At the VASP (PBE) level, 3C-SiC:NV⁻ (side C, strain ε = (+1%, +2%, −1%)) shows a spin-Hamiltonian parameter D of 1373 MHz, a transverse anisotropy parameter E of 547 MHz and an isotropic part of the ¹³C hyperfine tensor at C1 of 41.4 MHz. According to our DFT code (PBE, 216 sites), the ClV⁺ center in 3C-SiC with one side and one back Sn atom under (+2, +2, −2)% strain has a spin-Hamiltonian parameter D of 767.8 MHz, an isotropic part of the ¹³C hyperfine tensor at C1 of 81.4 MHz and an anisotropic hyperfine constant b of ¹³C at C1 of 19.2 MHz. According to VASP (PBE), NV⁻ in diamond with cap Si+Si and back Si at (−0.8, −0.8, 0)% strain has a spin-Hamiltonian parameter D of 2266 MHz, a transverse anisotropy parameter E of 458 MHz, an isotropic part of the ¹³C hyperfine tensor at C1 of 97.0 MHz and an anisotropic hyperfine constant b of ¹³C at C1 of 26.6 MHz.